Computed values

[PBE0-D3(BJ)//ωB97X-D3(BJ)] gas-phase dissociative ionization e⁻ + IrMeF2 → IrMeF⁺ (rearranged) + F + 2 e⁻ (remark: not checked against measurements): thermodynamic threshold energy at 0 K = 13.11 eV
[ωB97M-V//ωB97X-D3(BJ)] gas-phase dissociative ionization e⁻ + MoO2(acac) → MoO(acac)⁺ + O + 2 e⁻, acac: acetylacetonato (remark: not checked against measurements): thermodynamic threshold energy at 0 K = 12.84 eV
[r²SCAN-D4//ωB97X-D3(BJ)] gas-phase dissociative ionization e⁻ + GaMe(PH3) → Ga(PH3)⁺ + CH3 + 2 e⁻ (remark: not checked against measurements): thermodynamic threshold energy at 0 K = 7.84 eV
[PBE0-D3(BJ)//ωB97X-D3(BJ)] gas-phase dissociative ionization e⁻ + InMe(CF3) → InMe + CF3⁺ + 2 e⁻ (remark: not checked against measurements): thermodynamic threshold energy at 0 K = 10.22 eV
[B2GP-PLYP-D3(BJ)//ωB97X-D3(BJ)] gas-phase DEA channel Ta(OH) + e⁻ → Ta⁻ + OH (remark: not checked against measurements; spin-contaminated; an atom's spin-orbit lowering may be too small): thermodynamic threshold energy at 0 K = 4.90 eV
[CCSD(T)//ωB97X-D3(BJ)] gas-phase dissociative ionization e⁻ + EtCOMe → CH3CH2C(O)CH2 + H⁺ + 2 e⁻, parent molecule: 2-butanone: thermodynamic threshold energy at 0 K = 17.71 eV
[PBE0-D3(BJ)//ωB97X-D3(BJ)] electron-induced loss of a singly charged chlorine cation from gas-phase HfFCl2 leaving neutral HfFCl and 2 free electrons (remark: not checked against measurements): thermodynamic threshold energy at 0 K = 18.23 eV
[PBE0-D3(BJ)//ωB97X-D3(BJ)] gas-phase dissociative ionization e⁻ + Hf(EtCp) → Hf + EtCp⁺ + 2 e⁻ (remark: not checked against measurements; an atom's spin-orbit lowering may be too small; a ground state's spin is unsure): thermodynamic threshold energy at 0 K = 12.04 eV
[B2GP-PLYP-D3(BJ)//ωB97X-D3(BJ)] BeI⁺ + I + 2e⁻ channel in electron ionization of gaseous BeI2 (remark: not checked against measurements): thermodynamic threshold energy at 0 K = 12.17 eV
[ωB97M-V//ωB97X-D3(BJ)] gas-phase dissociative ionization e⁻ + GaMe(NiPr2) → GaMe + NiPr2⁺ (rearranged) + 2 e⁻ (remark: not checked against measurements): thermodynamic threshold energy at 0 K = 6.51 eV
[PBE0-D3(BJ)//ωB97X-D3(BJ)] electron-induced dipolar dissociation of gaseous ZrF4(NH3) into F⁻ and ZrF3(NH3)⁺ (remark: not checked against measurements): thermodynamic threshold energy at 0 K = 9.36 eV
[CCSD(T)//ωB97X-D3(BJ)] the gas-phase dissociative electron attachment e⁻ + CoHCl2 → CoCl2⁻ + H (remark: not checked against measurements; spin-contaminated): thermodynamic threshold energy at 0 K = -1.24 eV
[B2GP-PLYP-D3(BJ)//ωB97X-D3(BJ)] gas-phase dissociative electron attachment e⁻ + GeEtCl3 → GeEtCl2⁻ + Cl (remark: not checked against measurements): thermodynamic threshold energy at 0 K = 1.20 eV
[B2GP-PLYP-D3(BJ)//ωB97X-D3(BJ)] gas-phase dissociative ionization e⁻ + Al(OiPr)3 → Al(OiPr)2⁺ (rearranged) + OiPr + 2 e⁻ (remark: not checked against measurements): thermodynamic threshold energy at 0 K = 11.54 eV
[PBE0-D3(BJ)//ωB97X-D3(BJ)] gas-phase dissociative electron attachment e⁻ + SiEt2Cl → SiEt2 + Cl⁻ (remark: not checked against measurements): thermodynamic threshold energy at 0 K = 0.47 eV
[B2GP-PLYP-D3(BJ)//ωB97X-D3(BJ)] gas-phase ion-pair formation e⁻ + HfCl3(OiPr) → HfCl3⁻ + OiPr⁺ (rearranged) + e⁻ (remark: not checked against measurements): thermodynamic threshold energy at 0 K = 9.87 eV